- clean Cu(111) vs. AlN(0001) with 75% of the top-layer Al atoms capped by NH2 and the other 25% by NH3, initial uptake of (cyclopentadienyl)tris(dimethylamido)hafnium with no inhibitor, precursor at 10 Pa: transition-state theory on r²SCAN+rVV10 (no better than guessing on published processes) (remark: this method missed its lab check on sticking probabilities; first steps on ideal surfaces, not a film's selectivity; this approach missed its lab check on selectivity; uptake on AlN may be too high; uptake on Cu(111) may be too high) log10 of the uptake rate on Cu(111) over that on AlN (150 °C) 25.0, log10 of the uptake rate on Cu(111) over that on AlN (250 °C) 21.7, log10 of the uptake rate on Cu(111) over that on AlN (350 °C) 18.9